Computed values

compound, symmetry, case, theory, reflectance at 300 nm [%], plasmonic quality −ε1/ε2 at 300 nm, lightness L*, redness a*, yellowness b*, chroma C*
calcium magnesium silicide, "Pnma, no. 62", "wavelength: 300, thickness: 10", DFT (PBEsol), 54, 0.62, 82, -3, 3, 4